{"compound": "Ca2InN", "space_group": "#63", "method": "PBEsol", "coherence length without defects [nm]": 199, "product of λ and the phonons' mean square energy [meV²]": 125, "spread of the superconducting gap over the Fermi surface [%]": 112, "London penetration depth without defects [nm]": 89, "logarithmic mean energy of the phonons that couple [meV]": 6.8}
{"compound": "Pd5Th", "space_group": "#65", "method": "linear response in PBEsol", "electron-phonon coupling λ": 0.12}
{"compound": "silver thioaluminate", "space_group": "#160", "method": "r2SCAN+rVV10", "density [g/cm³]": 4.53, "energy above competing phases [meV/atom]": 69, "cohesive energy [eV/atom]": 4.10, "measured": "AgAlS2 (chalcopyrite, I-42d): density = 3.94 g/cm³"}
{"compound": "AlB2-type zirconium boride", "space_group": "#191", "method": "PBEsol", "phonon-limited resistivity at 300 K [μΩ cm]": 4.8, "measured": "resistivity = 9.2 μΩ cm (298 K)"}